First-principles data

- the reaction (CH3)2NNH2* → N(CH3)2* + NH2* on Ru(0001) precovered with 1.9 (MeCp) per nm², 1.59 nm² cell: rev-vdW-DF2 TS bond distance of the cleaving N–N bond 1.85 Å, magnitude of the imaginary frequency at the transition state in the rigid-slab approximation 414 1/cm, net QTAIM charge on the adsorbate in the transition state -0.12 e, ZPE correction to the forward barrier -0.09 eV